| Formula | System | Method | Remark | top-contact voltage for zero energy difference between opposite polarizations, to linear order [V] |
|---|---|---|---|---|
| orthorhombic (Pca2_1) Hf0.5Zr0.5O2(001) ferroelectric capacitor with W(110) electrodes at zero bias | 8 cation planes thick, ordered alloy, bcc W strained to fit the film, abrupt single-domain model, polarization counted from cubic fluorite, with Mo in place of all the outermost cations and 1 O added for each outermost cation at its top interface | r2SCAN+rVV10 | not checked against measurements | 0.98 |